First-principles data

- a-In–Ga–Zn–O with cation ratio In:Ga:Zn = 3:2:1, O atom (bonded to 4 In and 1 Zn; 3.16 Å from the defect) at an O vacancy holding one H (charge +1; as H on metal; the missing O was bonded to 2 In, 1 Ga and 1 Zn; nearest metals Ga at 1.9 Å, Zn at 2.1 Å, In at 2.3 Å, In at 2.7 Å and In at 3.2 Å): r2SCAN meta-GGA (remark: such values missed their lab check; a learned potential made the glass) nuclear quadrupole coupling constant C_Q of ¹⁷O -1.96 MHz, electric field gradient asymmetry parameter 0.25